Calculated properties

interstitial B at the Σ3 (112)[1-10] STGB in CsCl-structured RuAl, 1.15 at/nm² of solute
functional: RPBE
remark: not checked against measurements
segregation energy from the same sort of site in bulk RuAl (negative if bound) (most stable site): -1.28 eV

C dangling bond back-bonded to three Si atoms near the interface of SiO2 on the polar faces of 4H-SiC (model 3), 1.0 Å into the 4H-SiC from its (000-1) carbon-face interface with SiO2 (interface 2)
functional: hybrid DFT (HSE06)
remark: one site in one model; this method failed its lab check
transition level above valence band of 4H-SiC (0/-1): 1.88 eV
transition level below conduction band of 4H-SiC (0/-1): 1.25 eV
transition level above valence band of amorphous SiO2 (0/-1): 4.53 eV
transition level below conduction band of amorphous SiO2 (0/-1): 2.94 eV